DFT results

1. Mn4GaAl, (100) film, about 8 Å thick ({110} on the underlying tetragonal axes): r2SCAN meta-GGA N(E) within ~0.2 eV of EF 0.867 states/eV per atom, electron spin polarization in an energy window around EF -16.07 %, maximum local spin moment 2.993 μB
2. Ag4 Au4 Sn1 [I4/mmm]: HSE12s (remark: doubtful) N(E) within ~0.2 eV of EF 0.192 states/eV per atom
3. Ag2 Ga1 Sn1 Sr1 [Imm2]: DFT-LDA N(E) within ~0.2 eV of EF 0.488 states/eV per atom
4. WPt5 [Cmmm], (010) surface, 17.6 Å film: HSE12s N(E) within ~0.2 eV of EF 0.688 states/eV per atom
5. K2VBr6 [Fm-3m], (111) surface, 11.7 Å film: BEEF-vdW N(E) within ~0.2 eV of EF 0.615 states/eV per atom, electron spin polarization in an energy window around EF 99.99 %, maximum local spin moment 1.103 μB
6. Ti4CSb2 [I4/mmm], (001) surface, 14.0 Å film: DFT (PBEsol) N(E) within ~0.2 eV of EF 0.984 states/eV per atom
7. (001)-oriented La3 P1 Se2 surface [Immm], 19.2-Å-thick slab: DFT (PBEsol) N(E) within ~0.2 eV of EF 0.453 states/eV per atom
8. ordered In0.25Ga0.75, (100) thin film, approximately 8 Å in thickness, {110}-oriented in the parent tetragonal frame, palladium in place of the outermost gallium: HISS N(E) within ~0.2 eV of EF 0.322 states/eV per atom
9. zirconium monosulfide, (100) thin film, thickness of about 9 Å, with substitution of the outermost S by Te: rVV10 N(E) within ~0.2 eV of EF 0.784 states/eV per atom
10. (110)-oriented Sc3 Se1 surface [I-4], 7.8-Å-thick slab: N12 N(E) within ~0.2 eV of EF 1.422 states/eV per atom
11. Al8 Fe1 Rh2, (001) thin film, around 11 Å in thickness, indices relative to the ordered structure's axes: vdW-DF-C09 (remark: not the ground state) N(E) within ~0.2 eV of EF 0.297 states/eV per atom, maximum local spin moment 0.760 μB
12. (110)-oriented In2 Sr1 Y3 surface [Pmc2_1], 9.3-Å-thick slab: HSE06 hybrid DFT N(E) within ~0.2 eV of EF 0.622 states/eV per atom
13. (110)-oriented Mo4 Nb5 Ru1 surface [P4/mmm], 4.5-Å-thick slab: HSE06 hybrid DFT (remark: doubtful) N(E) within ~0.2 eV of EF 0.941 states/eV per atom
14. V5MnFe4 [P4/mmm], (110) surface, 8.0 Å film: DFT (PBEsol) N(E) within ~0.2 eV of EF 0.912 states/eV per atom, maximum local spin moment 0.000 μB
15. tantalum diarsenide, (101) thin film, thickness of about 10 Å, with substitution of the outermost As by Ge: HSE06 hybrid DFT N(E) within ~0.2 eV of EF 0.323 states/eV per atom
16. (110)-oriented Au1 Nb3 surface [P4/mmm], 11.9-Å-thick slab: HSE06 hybrid DFT N(E) within ~0.2 eV of EF 0.651 states/eV per atom